Simulation summary

| Formula | Space group | System | Functional | Remark | Result |
|---|---|---|---|---|---|
| Pb4SnSe5 | I4/mmm | (110) surface, 9.1 Å film | PET-MAD-S 1.6 (machine-learned potential) | - | surface energy 0.31 J/m2 |
| ordered W₀.₅Mo₀.₅Si₂(100) surface | C2/m | slab thickness = 7.8 Å | PBEsol | - | density of states within about 0.2 eV of the Fermi level 0.557 states/eV per atom |
| Ba2SnPbO6 | - | (100) film, about 9 Å thick, with Se for the outermost O | r2SCAN | - | electron affinity 6.29 eV |
| Pt (platinum) | Fm3̄m | Pd on a lattice site (Pd(Pt)), 1 in every 27 substituted | r²SCAN+SOC | - | density of states within about 0.4 eV of the Fermi level 1.329 states/eV per atom |
| rock-salt NbC | Fm-3m | (001) surface, 4.4 Å film | PBEsol | - | mean distance to the nearest neighbour 2.129 Å; distance between the film's outermost nuclei 2.243 Å; shortest distance between two atoms 2.129 Å |
| ordered Cd₀.₅Zn₀.₅S₀.₂Te₀.₈ | P1 | neutral Zn self-interstitial (Znᵢ), periodic cell with 40 atoms | PBEsol | - | largest shift of a host atom 1.153 Å |
| Sr₂RuFeO₆ | Fm3̄m | - | revPBE | not the ground state | density of states within about 0.4 eV of the Fermi level 0.649 states/eV per atom; spin polarisation near the Fermi level 23.47 %; largest spin moment on one atom 3.648 μB |
| Nb₂CN(100) surface | Imm2 | slab thickness = 9.0 Å | PBE | - | mean distance to the nearest neighbour 2.152 Å; distance between the film's outermost nuclei 7.306 Å; shortest distance between two atoms 2.019 Å |